formula	symmetry	case	theory	remark	isotropic ²⁷Al HFCC [MHz]	²⁷Al anisotropic hyperfine constant b (A∥ = a + 2b) [MHz]
α-Al2O3	R-3c	C on Al's site next to La on Al's site, charge 0, spin 1/2, about C1 symmetry, nucleus: Al with 6 O at 1.76 to 2.05 Å, 2.44 Å from the atom with the most spin	r²SCAN on HSE06 geometries	the isotropic part lacks core polarization	13.7	1.15
wurtzite aluminum nitride	P63mc, #186	Hf–Ge defect pair (Hf_Al–Ge_Al), charge -1, spin 1/2, about Cs symmetry, nucleus: Al with 4 N at 1.87 to 1.90 Å, 3.01 Å from the atom with the most spin, mean of 2 alike	HSE06	the isotropic part lacks core polarization	4.68	1.22